{"formula": "NaZnHSe", "sg": "R-3m", "xc": "r2SCAN", "formation energy [eV per atom]": -0.71}
{"formula": "Fe2Se", "sg": "Cmcm", "xc": "r2SCAN+rVV10", "formation energy [eV per atom]": -0.13}
{"formula": "CsRbNpBr6", "sg": "P-31c", "xc": "r2SCAN+U", "formation energy [eV per atom]": -1.84}
{"formula": "HfIrPt2", "sg": "P4/mmm", "xc": "r2SCAN", "formation energy [eV per atom]": -1.03}